Calculated properties

formula; system; theory; remark; shortest interfacial Si–Ru bond, adsorbate Si to surface Ru [Å]; shortest interfacial H–Ru bond, adsorbate H to surface Ru [Å]; largest C-N bond length inside the adsorbate [Å]; internal N-Si bond length of the adsorbate [Å]; largest Si-H bond length inside the adsorbate [Å]
SiH3N(CH3)2 adsorbed on Ru/Si-terminated CsCl-type RuSi(110) precovered with 7.2 Cl per nm²; supercell area of 0.97 nm²; rev-vdW-DF2; "the surface itself rearranges; the layer rearranges into a higher form than its reference, and a lower one may exist"; 2.44; 1.66; 1.46; 1.71; 1.80